Calculated properties

## a-In-Zn-O (cation ratio In:Zn = 1:1), 36 Zn atoms, quenched structure 3, no defects
r²SCAN results
remark: such values missed their lab check; a learned potential made the glass
average absolute nuclear quadrupole coupling constant C_Q of ⁶⁷Zn across all sites: 18.9 MHz
⁶⁷Zn QCC C_Q (mean magnitude over the 26 atoms with oxygen coordination number 4): 20.3 MHz
⁶⁷Zn QCC C_Q (mean magnitude over the 10 atoms with oxygen coordination number 5): 15.5 MHz

## dissociation step *BHOH → *BH + *OH on the (321) facet of Mo
harmonic transition-state theory on RPBE//rev-vdW-DF2 results
log10(k<sub>f</sub>/s⁻¹) at 200 °C: 8.5
log10(k<sub>f</sub>/s⁻¹) at 300 °C: 9.3
log10(k<sub>f</sub>/s⁻¹) at 400 °C: 9.9
log10 of the backward rate constant in site⁻¹ s⁻¹ at 300 °C and unit coverages: 3.0

## reaction [Zn(C<sub>3</sub>H<sub>3</sub>O<sub>4</sub>)(H<sub>2</sub>O)<sub>5</sub>]⁺ ⇌ [Zn(C<sub>3</sub>H<sub>2</sub>O<sub>4</sub>)(H<sub>2</sub>O)<sub>4</sub>] + H<sub>2</sub>O + H⁺ in aqueous solution, ligand, in any protonation state: malonate
r2SCAN-D4/SMD//B3LYP-D4 with 12 explicit outer waters results
remark: the same calculation in ωB97M-V/SMD missed its lab check; the method's mean absolute error on like measurements is 2.6 log units
acid dissociation exponent at 25 °C: 0.0

## amorphous In-Zn oxide (In:Zn = 1:5), Zn atom (bonded to 4 O; 2.39 Å from the defect) at interstitial H (charge -1; as a hydroxyl; nearest metals Zn at 2.4 Å, Zn at 2.5 Å, In at 2.6 Å, Zn at 2.7 Å and In at 2.9 Å)
r²SCAN results
remark: not checked against measurements; a learned potential made the glass; it may ionize in a larger cell; metals trap two of the electrons, and in HSE06 such forms are almost never as stable as charge +1; without the cell's charged background, about 0.2 eV higher per unit of positive charge; with the core hole its sign may differ
initial-state Zn 1s core-level binding energy shift relative to the Zn average in the defect-free film: -0.14 eV
initial-state Zn 1s core-level shift (CLS) from the same atom's binding energy in the pristine structure: -0.39 eV

## hydroxylated monoclinic ZrO2(-111), with 4.5 bridging OH per nm², Si atom (in Cl2HSi; bonded to H and 2 Cl, and to 2 O of the surface) of reacted SiHCl3 (split into Cl2HSi (on O and Zr) and Cl (on Zr)), coverage 0.75 per nm²
HSE06 ΔSCF on r2SCAN+rVV10 geometries results
remark: not checked against measurements; other products may be lower
Si 2p3/2 BE relative to that of Si coordinated to H and 3 Cl in SiHCl<sub>3</sub> vapor: -2.44 eV

## gaseous ZnH(OEt)
PBE0-D3(BJ) results
molecular dipole: 1.18 D
highest occupied molecular orbital eigenvalue, ε<sub>HOMO</sub>: -7.25 eV
calculated HOMO/LUMO gap, ΔE<sub>H</sub>-L: 6.89 eV
E<sub>ZPVE</sub>: 199.9 kJ/mol
S°(298 K): 330 J/(mol K)
harmonic ν̃ of the most intense IR band: 1185 1/cm

## bare ruthenium(0001), reaction Ru(tmm)(CO)3 → C7H5O3Ru* + H* (by C-H scission; Ru(tmm)(CO)3 = tricarbonyl(trimethylenemethane)ruthenium) at a full inhibitor layer of (dimethylamino)trimethylsilane (bound by SiMe3(NMe2) → SiC5H14N* + ½ H2; 1.9 per nm²), in-plane cell area 1.57 nm², pressure of the gas 10 Pa
transition-state theory on rev-vdW-DF2//r2SCAN+rVV10 results
remark: not checked against measurements; from a constrained structure, not a true saddle; the inhibitors move aside, over an unknown barrier; the rate leaves out the wait in a deeper state, so may be far too fast; the top may be a constrained point on the way into the layer; with estimated vibrations
decadic logarithm of the rate coefficient in s⁻¹ for reaction out of the adsorbed state at 250 °C: 1.2

## LaMgSi<sub>2</sub> (I4<sub>1</sub>/amd), r²SCAN geometry
GGA-PBEsol results
mean Fermi velocity v<sub>F</sub>: 5.78 ×10⁵ m/s

## reaction Al(CH3CH(CH2)CH3)(CH3CH(CH3)O)* → Al(CH3CH(CH2)CH3)* + CH3CH(CH3)O* on Al-terminated Al3Ti(110)
optB88-vdW//rev-vdW-DF2 results
remark: the same calculation in rev-vdW-DF2 missed its lab check; the saddle has no imaginary mode on a rigid slab
activation energy from the adsorbed reactant: 0.75 eV

## substrate-free HfO<sub>2</sub> film 4 cation layers thick, cut parallel to the (001) plane of the monoclinic P21/c crystal, each face losing 2 O per 26 Å² and gaining 2 F for every O lost
one-shot HSE06 on r2SCAN+rVV10 orbitals and geometries results
remark: not checked against measurements
γ<sub>surf</sub> (mean of both faces, relative to the crystal and free HF and H2O at 0 K): -0.96 J/m^2
energy with respect to the bulk monoclinic (P21/c) phase and isolated HF and H<sub>2</sub>O molecules at 0 K: -396.0 meV per cation
energy of the exchange reaction between the bare film and HF, evolving H<sub>2</sub>O, per O replaced by 2 F (negative if exothermic): -2.101 eV
IP − IP_bare (each from the bulk valence band edge and averaged over both faces): 1.70 eV

## the gas-phase dissociative electron attachment e⁻ + Nb(vinyl)Cl4 → Nb(vinyl)Cl3⁻ + Cl
r2SCAN-D4//ωB97X-D3(BJ) results
remark: not checked against measurements
thermodynamic threshold (T = 0 K): 1.15 eV

## amorphous SiOCN (hydrogen content 11 at.%, cell composition Si<sub>40</sub>O<sub>40</sub>N<sub>18</sub>C<sub>10</sub>H<sub>14</sub>), one Ar atom
transition-state theory on rev-vdW-DF2 on r2SCAN+rVV10 geometries results
remark: not checked against measurements; the glass is a bond-switching model; uncertain by an order of magnitude or more; a real film may be far more permeable
common logarithm of the infinite-dilution permeability in mol m⁻¹ s⁻¹ Pa⁻¹ at T = 200 °C (median of 5 supercells): -26.9
common logarithm of the infinite-dilution permeability in mol m⁻¹ s⁻¹ Pa⁻¹ at T = 400 °C (median of 5 supercells): -23.1

## wurtzite AlN doped with 6.25% B on the cation sites, zero stress, single Al<sub>45</sub>B<sub>3</sub>N<sub>48</sub> SQS, homogeneous polarization switching via the nonpolar h-BN-like phase
HSE06 on r2SCAN+rVV10 geometries results
calculated E<sub>gap</sub> (at the transition state): 4.42 eV

## gas-phase dissociative electron attachment e⁻ + IMe → C5H7N2⁻ (SMILES [CH2]n1[c-][n+](C)cc1) + H, parent molecule: 1,3-dimethylimidazol-2-ylidene
CCSD(T)//ωB97X-D3(BJ) results
remark: not checked against measurements
thermodynamic threshold (T = 0 K): 3.69 eV

## Y_Mo in free-standing monolayer 2H-MoSe<sub>2</sub>
HSE results
remark: such sites, shapes and spins missed their lab check
net magnetic moment from spin at q = -2: 1 Bohr magnetons
nearest-neighbour Y–Se distance in charge state -2: 2.70 Å
Bader charge on Y (q = -2): 1.72 e

## decomposition of surface-bound SiN to N* and Si* on Si-terminated CoSi<sub>2</sub> (111)
RPBE//rev-vdW-DF2 results
remark: the surface itself rearranges
activation energy from the adsorbed reactant: 1.02 eV